Calculated properties

crystal, symmetry, system, theory, e²qQ/h of ²⁷Al [MHz], net unpaired spin inside the atomic Voronoi polyhedron [electrons]
wurtzite AlN, P63mc, "Zr on Al's site, charge -1, spin 1, about C3v symmetry, nucleus: Al with 4 N at 1.85 to 1.92 Å, 3.35 Å from the atom with the most spin, mean of 3 alike", DD-PBE0 on HSE06 geometries, -4.80, 0.013
θ-Al2O3, C2/m, "vacancy of Al next to a vacancy of O, charge -2, spin 1/2, on the Al site with 4 O at a mean 1.77 Å and the O site with 3 Al at a mean 1.83 Å, about Cs symmetry, nucleus: Al with 6 O at 1.81 to 2.08 Å, part of the defect, 7.56 Å from the atom with the most spin", DD-PBE0 on HSE06 geometries, -12.1, 0.000